formula, symmetry, system, method, remark, result
the gas-phase reaction TiEt3 → TiEt2 + Et, -, -, a collision-limit estimate on CCSD(T)//PBE0-D3(BJ), not checked against measurements, common logarithm of an upper bound on the high-pressure-limit rate constant in s⁻¹ at 200 °C -9.6; common logarithm of an upper bound on the high-pressure-limit rate constant in s⁻¹ at 300 °C -4.7; common logarithm of an upper bound on the high-pressure-limit rate constant in s⁻¹ at 400 °C -1.2
additional H adatom on Rh(111) already carrying 6.0 H atoms/nm², -, in-plane cell area 1.01 nm², r2SCAN+rVV10//rev-vdW-DF2, the same calculation in rev-vdW-DF2 missed its lab check on clean surfaces; the slab's lower magnetic state isn't used, formation energy E_f with respect to gaseous H2 -0.60 eV; weakening of adsorption relative to the clean surface (positive if weaker) 0.03 eV
gas-phase electron-impact dissociative ionization NF2Cl + e⁻ → Cl⁺ + NF2 + 2e⁻, -, -, B2GP-PLYP-D3(BJ)//ωB97X-D3(BJ), not checked against measurements, thermochemical threshold at 0 K 14.21 eV
InGaZnO4 in the amorphous phase, -, "O atom (bonded to 2 In and 1 Ga; 3.93 Å from the defect) at an O vacancy holding one H (charge -1; as H on metal; the missing O was bonded to 1 Ga and 2 Zn; nearest metals Zn at 1.9 Å, Ga at 2.0 Å, Zn at 2.1 Å, Ga at 2.6 Å and Zn at 2.9 Å)", DFT (r2SCAN), "not checked against measurements; a learned potential made the glass; metals trap two of the electrons, and in HSE06 such forms are almost never as stable as charge +1; includes a lasting rearrangement of the glass; without the cell's charged background, about 0.2 eV higher per unit of positive charge; with the core hole its sign may differ", "initial-state contribution to the O 1s binding energy shift from the average over O atoms in the defect-free film -0.29 eV; O 1s binding energy shift in the initial-state approximation, relative to the same atom without the defect 0.09 eV"
tetragonal Re2Al, #139, "off-stoichiometric, +0.2 at.% Al", PBEsol + dilute-defect thermodynamics, the same calculation in r2SCAN missed its lab check on diffusion in compounds; a lower path may exist, "total effective activation energy Qc for diffusion parallel to the c axis by the Al antisite/vacancy defect pair at 300 °C, sum of formation and migration terms 5.59 eV; effective Ea of diffusion by the divacancy mechanism at 300 °C, c direction, sum of formation and migration energies 10.58 eV; effective activation energy of Al interstitial diffusion along the c axis at 300 °C (formation + migration) 7.63 eV; effective activation energy of Re interstitial diffusion along the c axis at 300 °C (formation + migration) 9.44 eV"
the (001) surface of antipolar orthorhombic (Pbca) HfO2, -, "long axis a, bare, lowest termination found", r2SCAN+rVV10, not checked against measurements, surface energy 2.21 J/m²
N_O in the TiN(001)/a-ZrO2/TiN(001) stack with 5.2 excess O per nm², -, "2.0 angstrom from the electrode's outer atomic plane at interface no. 1, bonding partners 1 Ti and 2 Zr, 8.6×10¹³ per square centimetre", DFT (PBEsol), one site in one model; not checked against measurements, E_f at the electrode's EF (N2 and O2 molecule references) 3.57 eV
tetragonal Ti2N, #136, O bound to the N vacancy, PBEsol on rescaled r2SCAN geometries, not checked against measurements, log10 of the vacancy-to-host-atom ratio at which half of the oxygen is trapped at 100 °C -25.0; log10 of the vacancy-to-host-atom ratio at which half of the oxygen is trapped at 400 °C -13.9; log10 of the vacancy-to-host-atom ratio at which half of the oxygen is trapped at 800 °C -8.7